Within DFT-HSE06, Er6MgGe2S14 [P3] (remark: 4f levels left out) is found to have a computed band gap E<sub>g</sub> of 3.03 eV.

Within DFT-HSE06, Ga<sub>4</sub>Al<sub>2</sub>O<sub>9</sub> [P-3c1, no. 165] is found to have a computed band gap E<sub>g</sub> of 5.59 eV.